First-principles data

## oxygen vacancy with 2 incorporated fluorine atoms near the interface of amorphous HfO₂ on amorphous SiO₂, 1.2 Å from interface 1 on the amorphous HfO₂ side
DFT (r2SCAN) results
remark: one site in one model; a nearby site is lower; a lower state of another sort isn't counted; a lower structure may be missing; includes a wider rearrangement of the stack; not checked against measurements
BE (positive if bound) vs. 2 separate interstitial F 4.7 Å into a-HfO₂, E_F set at the a-HfO₂ VBM: 0.16 eV
F binding energy, positive when bound, referenced to 2 separate F_i 4.7 Å into a-HfO₂, E_F at mid-gap of a-HfO₂: 2.62 eV